Simulation summary

alpha-Al$_{2}$O$_{3}$, Ca$_{Al}$-C$_{O}$, charge 0, spin 1/2, about C1 symmetry, nucleus: O with 3 Al at 1.82 to 2.07 Å, 2.38 Å from the atom with the most spin
functional: DD-PBE0 on HSE06 geometries
remark: this charge is never the stable one
¹⁷O hyperfine coupling (A$_{xx}$ + A$_{yy}$ + A$_{zz}$)/3: -79.8 MHz
¹⁷O dipolar hyperfine coupling T (A∥ = a$_{iso}$ + 2T): -18.5 MHz
¹⁷O quadrupole coupling constant: 2.49 MHz
spin density integrated over the atom's Voronoi cell: 0.111 electrons

MgO [Fm-3m], Ti on Mg's site next to a vacancy of Mg, charge +2, spin 1, about C2v symmetry, nucleus: O with 5 Mg at 2.04 to 2.07 Å, 3.03 Å from the atom with the most spin, mean of 2 alike
functional: PBEsol on HSE06 geometries
remark: HSE06, which gave the structure, may spread the hole too far
¹⁷O hyperfine coupling (A$_{xx}$ + A$_{yy}$ + A$_{zz}$)/3: -4.27 MHz
¹⁷O dipolar hyperfine coupling T (A∥ = a$_{iso}$ + 2T): -10.5 MHz
¹⁷O quadrupole coupling constant: -1.69 MHz
spin density integrated over the atom's Voronoi cell: 0.165 electrons

monoclinic HfO$_{2}$ [P2$_{1}$/c], Al$_{Hf}$-Al$_{Hf}$, charge -1, spin 1/2, about C1 symmetry, nucleus: O with 1 Al at 1.95 Å and 2 Hf at 2.01 to 2.03 Å, 2.54 Å from the atom with the most spin
functional: PBEsol on HSE06 geometries
remark: this charge is never the stable one
¹⁷O hyperfine coupling (A$_{xx}$ + A$_{yy}$ + A$_{zz}$)/3: -4.34 MHz
¹⁷O dipolar hyperfine coupling T (A∥ = a$_{iso}$ + 2T): -8.37 MHz
¹⁷O quadrupole coupling constant: -0.58 MHz
spin density integrated over the atom's Voronoi cell: 0.051 electrons

HfSiO4 [I41/amd], Si on Hf's site next to interstitial H, charge 0, spin 1/2, about C1 symmetry, nucleus: O with 2 Si at 1.66 to 1.68 Å and 1 Hf at 2.31 Å, 1.68 Å from the atom with the most spin
functional: r2SCAN on HSE06 geometries
remark: this charge is never the stable one; in a test radical the isotropic part was over 25% off the all-electron value
¹⁷O hyperfine coupling (A$_{xx}$ + A$_{yy}$ + A$_{zz}$)/3: -50.7 MHz
¹⁷O dipolar hyperfine coupling T (A∥ = a$_{iso}$ + 2T): -7.03 MHz

monoclinic ZrO2 [P21/c], Si on Zr's site next to interstitial H, charge 0, spin 1/2, about C1 symmetry, nucleus: O with 1 Si at 1.63 Å and 2 Zr at 2.13 to 2.24 Å, 1.63 Å from the atom with the most spin
functional: PBEsol on HSE06 geometries
remark: this charge is never the stable one
¹⁷O hyperfine coupling (A$_{xx}$ + A$_{yy}$ + A$_{zz}$)/3: -42.5 MHz
¹⁷O dipolar hyperfine coupling T (A∥ = a$_{iso}$ + 2T): -8.23 MHz
¹⁷O quadrupole coupling constant: -2.90 MHz
spin density integrated over the atom's Voronoi cell: 0.050 electrons

rutile GeO$_{2}$, Co$_{Ge}$ center, charge 0, spin 1/2, about D2h symmetry, nucleus: O with 1 Co at 1.87 Å and 2 Ge at 1.89 Å, 1.87 Å from the atom with the most spin, mean of 2 alike
functional: PBEsol on HSE06 geometries
¹⁷O hyperfine coupling (A$_{xx}$ + A$_{yy}$ + A$_{zz}$)/3: -1.99 MHz
¹⁷O dipolar hyperfine coupling T (A∥ = a$_{iso}$ + 2T): -10.8 MHz
¹⁷O quadrupole coupling constant: 7.66 MHz
spin density integrated over the atom's Voronoi cell: 0.057 electrons

bixbyite Y$_{2}$O$_{3}$, Bi$_{Y}$ center, charge +1, spin 1/2, on the Y site with 6 O at a mean 2.28 Å, about S6 symmetry, nucleus: O with 4 Y at 2.24 to 2.33 Å, 4.7 Å from the atom with the most spin, mean of 6 alike
functional: DD-PBE0 on HSE06 geometries
remark: this charge is never the stable one
¹⁷O hyperfine coupling (A$_{xx}$ + A$_{yy}$ + A$_{zz}$)/3: -1.26 MHz
¹⁷O dipolar hyperfine coupling T (A∥ = a$_{iso}$ + 2T): -0.77 MHz
¹⁷O quadrupole coupling constant: -0.81 MHz
spin density integrated over the atom's Voronoi cell: 0.004 electrons

beta-Ga$_{2}$O$_{3}$, V$_{Ga}$-Ti$_{Ga}$, charge +1, spin 1/2, on the Ga site with 4 O at a mean 1.84 Å and the Ga site with 4 O at a mean 1.84 Å, about C2 symmetry, nucleus: O with 2 Ga at 1.98 to 1.99 Å, with the most spin, mean of 2 alike
functional: PBEsol on HSE06 geometries
remark: the ground state is unsure; may be spin-contaminated
¹⁷O hyperfine coupling (A$_{xx}$ + A$_{yy}$ + A$_{zz}$)/3: -24.7 MHz
¹⁷O dipolar hyperfine coupling T (A∥ = a$_{iso}$ + 2T): -116 MHz
¹⁷O quadrupole coupling constant: -11.9 MHz
spin density integrated over the atom's Voronoi cell: 0.805 electrons

ordered Hf$_{0.5}$Zr$_{0.5}$O$_{2}$ [Pc], W$_{Hf}$-Mg$_{Hf}$, polar orthorhombic phase, Hf and Zr in alternate (001) planes, charge -1, spin 1/2, about C1 symmetry, nucleus: O with 1 W at 1.95 Å, 1 Zr at 2.21 Å and 1 Hf at 2.24 Å, 1.95 Å from the atom with the most spin
functional: PBEsol on HSE06 geometries
¹⁷O hyperfine coupling (A$_{xx}$ + A$_{yy}$ + A$_{zz}$)/3: 2.09 MHz
¹⁷O dipolar hyperfine coupling T (A∥ = a$_{iso}$ + 2T): -8.37 MHz
¹⁷O quadrupole coupling constant: 3.34 MHz
spin density integrated over the atom's Voronoi cell: 0.064 electrons

bixbyite In$_{2}$O$_{3}$ [Ia$\bar{3}$], Ag$_{In}$ center, charge -1, spin 1/2, on the In site with 6 O at a mean 2.19 Å, about C2 symmetry, nucleus: O with 3 In at 2.13 to 2.18 Å and 1 Ag at 2.29 Å, 2.29 Å from the atom with the most spin, mean of 2 alike
functional: DD-PBE0 on HSE06 geometries
¹⁷O hyperfine coupling (A$_{xx}$ + A$_{yy}$ + A$_{zz}$)/3: -34.9 MHz
¹⁷O dipolar hyperfine coupling T (A∥ = a$_{iso}$ + 2T): -16.9 MHz
¹⁷O quadrupole coupling constant: 1.06 MHz
spin density integrated over the atom's Voronoi cell: 0.100 electrons

tetragonal SrTiO3 [I4/mcm], W on Ti's site, charge +1, spin 1/2, about C1 symmetry, nucleus: O with 1 Ti at 1.96 Å, 1 W at 1.97 Å and 2 Sr at 2.72 to 2.81 Å, 1.97 Å from the atom with the most spin
functional: DFT-HSE06
remark: some of the distortion may be the host's own
¹⁷O hyperfine coupling (A$_{xx}$ + A$_{yy}$ + A$_{zz}$)/3: 4.60 MHz
¹⁷O dipolar hyperfine coupling T (A∥ = a$_{iso}$ + 2T): -1.72 MHz
¹⁷O quadrupole coupling constant: -1.57 MHz
η$_{Q}$: 0.16
spin density integrated over the atom's Voronoi cell: 0.025 electrons
s contribution to the site's PAW-sphere spin magnetisation: -0.001 electrons

wurtzite ZnO [P63mc], Ag on Zn's site next to Ga on Zn's site, charge +1, spin 1/2, about C1 symmetry, nucleus: O with 3 Zn at 1.94 to 1.99 Å and 1 Ag at 2.08 Å, 2.08 Å from the atom with the most spin
functional: DFT-HSE06
¹⁷O hyperfine coupling (A$_{xx}$ + A$_{yy}$ + A$_{zz}$)/3: -19.7 MHz
¹⁷O dipolar hyperfine coupling T (A∥ = a$_{iso}$ + 2T): -23.1 MHz
¹⁷O quadrupole coupling constant: -1.92 MHz
η$_{Q}$: 0.31
spin density integrated over the atom's Voronoi cell: 0.136 electrons
s contribution to the site's PAW-sphere spin magnetisation: 0.003 electrons